Crystal; Space group; System; Theory; Remark; Eb of interstitial He to the vacancy (no ZPE, Eb > 0 for attraction) [eV]; Energy released when the vacancy captures an interstitial He atom (positive if exothermic, with r²SCAN zero-point correction) [eV]
trinickel silicide; Pm3̄m, No. 221; helium trapped by the silicon vacancy, He at a site neighboring 12 Ni; RPBE on rescaled r2SCAN geometries; not checked against measurements; 3.39; 3.42